tetragonal La2MgIr4Ga3 (P-4m2) was studied in r2SCAN, where its plasma frequency equals 3.38 eV, its rms band velocity at the Fermi level equals 4.49 ×10⁵ m/s, its λ × ρ_0 equals 20.1 ×10⁻¹⁶ Ω m², its smallest intraband plasma frequency equals 3.24 eV, its Drude plasma energy (maximum over directions) equals 3.45 eV and its ρλ product along the best axis equals 18.7 ×10⁻¹⁶ Ω m².

Within r2SCAN, tetragonal YCoB4 (I4/mmm) is found to have a plasma frequency of 1.72 eV, an rms band velocity at the Fermi level of 2.27 ×10⁵ m/s, a λ × ρ_0 of 40.3 ×10⁻¹⁶ Ω m², a smallest intraband plasma frequency of 1.68 eV, a Drude plasma energy (maximum over directions) of 1.81 eV and a ρλ product along the best axis of 32.7 ×10⁻¹⁶ Ω m².

orthorhombic BaCu2S3 (Immm) was studied in r2SCAN, where its plasma frequency equals 3.82 eV, its rms band velocity at the Fermi level equals 4.85 ×10⁵ m/s, its λ × ρ_0 equals 18.1 ×10⁻¹⁶ Ω m², its smallest intraband plasma frequency equals 2.04 eV, its Drude plasma energy (maximum over directions) equals 5.68 eV and its ρλ product along the best axis equals 9.53 ×10⁻¹⁶ Ω m².

Within r2SCAN, orthorhombic TbRuB2 (Pnma) is found to have a plasma frequency of 2.27 eV, an rms band velocity at the Fermi level of 1.91 ×10⁵ m/s, a λ × ρ_0 of 20.4 ×10⁻¹⁶ Ω m², a smallest intraband plasma frequency of 2.17 eV, a Drude plasma energy (maximum over directions) of 2.35 eV and a ρλ product along the best axis of 19.4 ×10⁻¹⁶ Ω m².

Within r2SCAN, tetragonal NdRu2Ge2 (I4/mmm) is found to have a plasma frequency of 4.48 eV, an rms band velocity at the Fermi level of 5.90 ×10⁵ m/s, a λ × ρ_0 of 15.2 ×10⁻¹⁶ Ω m², a smallest intraband plasma frequency of 3.69 eV, a Drude plasma energy (maximum over directions) of 5.74 eV and a ρλ product along the best axis of 9.97 ×10⁻¹⁶ Ω m².

Within r2SCAN, SrCr2P2 (I4/mmm) is found to have a plasma frequency of 3.31 eV, an rms band velocity at the Fermi level of 4.17 ×10⁵ m/s, a λ × ρ_0 of 19.1 ×10⁻¹⁶ Ω m², a smallest intraband plasma frequency of 1.84 eV, a Drude plasma energy (maximum over directions) of 3.84 eV and a ρλ product along the best axis of 14.0 ×10⁻¹⁶ Ω m².

monoclinic VMoPd3 (C2/m) was studied in r2SCAN, where its plasma frequency equals 2.60 eV, its rms band velocity at the Fermi level equals 2.17 ×10⁵ m/s, its λ × ρ_0 equals 17.6 ×10⁻¹⁶ Ω m², its smallest intraband plasma frequency equals 2.18 eV, its Drude plasma energy (maximum over directions) equals 3.27 eV and its ρλ product along the best axis equals 12.1 ×10⁻¹⁶ Ω m².

Within r2SCAN, hexagonal Cu6ZnGe (P-6m2) is found to have a plasma frequency of 7.00 eV, an rms band velocity at the Fermi level of 8.84 ×10⁵ m/s, a λ × ρ_0 of 9.42 ×10⁻¹⁶ Ω m², a smallest intraband plasma frequency of 6.54 eV, a Drude plasma energy (maximum over directions) of 7.85 eV and a ρλ product along the best axis of 7.47 ×10⁻¹⁶ Ω m².